Cu(100), with half a layer of Cl in fourfold hollows (c(2×2)), reaction Cl* + MoO2Cl2 → MoO2Cl3* (bound by one of its O in the place of that Cl), 1.01 nm² cell by r²SCAN+rVV10 (remark: this method missed its lab check on barriers; a higher saddle may lie on the way; the saddle may be that of another motion) -> E$_a$ from the adsorbed state 0.80 eV, TS energy relative to separated reactants 0.37 eV
clean (110) surface of tungsten, tris(tert-butoxy)(hydroxy)silane adsorbed on a full inhibitor layer of aniline (bound by aniline → C6H6N* + ½ H2; 2.7 per nm²), surface cell area 1.48 nm² by r²SCAN+rVV10 -> shortest H(molecule)–H(inhibitor) distance 1.98 Å, precursor Si height above the top non-hydrogen atom of the undisturbed layer 0.4 Å, Bader net charge of the adsorbate -0.05 e
amorphous HfO$_2$ surface with an OH density of 6.7 nm⁻², reaction O-H* + ZnEt2 → O-ZnEt* + C2H6 (ZnEt2 = diethylzinc) at a full inhibitor layer of (dimethylamino)trimethylsilane (bound by SiMe3(NMe2) + H* → SiC3H9* + C2H7N; 2.5 per nm²), lateral cell area 1.19 nm², under 10 Pa of gas by transition-state theory on r²SCAN+rVV10 (remark: not checked against measurements; one patch of a glass that a learned potential made; with estimated vibrations) -> Arrhenius activation energy of the surface reaction starting from the adsorbed state at 250 °C 0.44 eV, base-10 logarithm of the Arrhenius A factor for reaction from the adsorbed precursor state in s⁻¹ at 250 °C 11.0, lg(k/s⁻¹) for the reaction starting from the adsorbed state, 250 °C 6.8, log10(k_−1/s⁻¹) for the reverse step at 250 °C -4.2, log10 of the reactive sticking probability at 250 °C -5.0
bare Ru(0001), bis(cyclopentadienyl)dimethylhafnium adsorbed on a full inhibitor layer of acetylacetone (enol) (bound by Hacac → C5H7O2* + ½ H2; 2.5 per nm²), less one molecule per cell,, 1.57 nm² cell by transition-state theory on optB88-vdW//r²SCAN+rVV10 (remark: not checked against measurements; with estimated vibrations) -> activation energy for molecular desorption from the Arrhenius equation at 250 °C 1.32 eV, log10(k$_{des}$/s⁻¹) for molecular desorption at 150 °C 4.6, log10(k$_{des}$/s⁻¹) for molecular desorption at 250 °C 7.6, log10(k$_{des}$/s⁻¹) for molecular desorption at 350 °C 9.7
bare (100) face of TiN, reaction 2 PC4H10O3* → PC4H10O2* + PC4H9O3* + HO* at a full inhibitor layer of butylphosphonic acid (bound by BuPO3H2 → PC4H10O3* + ½ H2; 5.6 per nm²), surface cell area 1.78 nm² by r²SCAN+rVV10 (remark: this method missed its lab check on layers' densities and losses; other bonds change too; the products may lie far above their lowest places) -> ΔE$_{rxn}$ (adsorbed products) 2.65 eV
amorphous SiO$_2$ surface with an OH density of 4.1 nm⁻², reaction O-H* + HfCp(NMe2)3 → O-Hf(C5H5)(NMe2)2* + HNMe2 (HfCp(NMe2)3 = (cyclopentadienyl)tris(dimethylamido)hafnium) at a full inhibitor layer of (dimethylamino)dimethyl(octyl)silane (bound by SiMe2(nOct)(NMe2) + H* → SiC10H23* + C2H7N; 2.8 per nm²), less one molecule per cell,, surface cell area 1.45 nm² by ωB97M-V//r²SCAN+rVV10 (remark: not checked against measurements; one patch of a glass that a learned potential made; the reference layer relaxed to a lower form; the slab has a lower form) -> adsorbed-product state energy with respect to the isolated reactants -1.14 eV
clean (110) surface of molybdenum, reaction MoO2Cl2 → MoOCl2* + O* at a full inhibitor layer of butanethiol (bound by BuSH → C4H9S* + ½ H2; 5.9 per nm²), less one molecule per cell,, lateral cell area 1.54 nm², under 10 Pa of gas by transition-state theory on rev-vdW-DF2//r²SCAN+rVV10 (remark: not checked against measurements; from a constrained structure, not a true saddle; its electronic state is in doubt; the top may be a constrained point on the way into the layer; with estimated vibrations) -> log10(k_−1/s⁻¹) for the reverse step at 400 °C -9.7, log10 of the reactive sticking probability at 400 °C -1.4
clean amorphous Al$_2$O$_3$, reaction SiMe3(NMe2) → SiC4H12N* + CH3* (SiMe3(NMe2) = (dimethylamino)trimethylsilane), lateral cell area 1.11 nm², under 10 Pa of gas by transition-state theory on HSE06-D3(BJ)//r²SCAN+rVV10 (remark: r2SCAN+rVV10 missed its lab check on sticking probabilities; one patch of a glass that a learned potential made) -> lg(k/s⁻¹) for the reaction starting from the adsorbed state, 250 °C 2.9, log10(k_−1/s⁻¹) for the reverse step at 250 °C -2.7, log10 of forward reaction events per site per second at 250 °C, disregarding the reverse reaction 2.9
amorphous Si$_3$N$_4$ with surface densities of 4.3 NH$_2$ and 4.3 NH per nm², reaction N-H* + Ni(dmap)2 → N-Ni(dmap)* + Hdmap (Ni(dmap)2 = bis(1-dimethylamino-2-propoxo)nickel), lateral cell area 2.33 nm², under 10 Pa of gas by transition-state theory on optB88-vdW//r²SCAN+rVV10 (remark: r2SCAN+rVV10 missed its lab check on sticking probabilities; a lower, reacted state exists; a structure isn't fully relaxed; its edge-sharing tetrahedra may be unusually reactive; its electronic state is in doubt; one patch of a glass that a learned potential made; the slab has a lower form) -> Arrhenius activation energy of the surface reaction starting from the adsorbed state at 250 °C 1.15 eV, lg(k/s⁻¹) for the reaction starting from the adsorbed state, 250 °C 2.6, log10 of the reactive sticking probability at 250 °C -4.3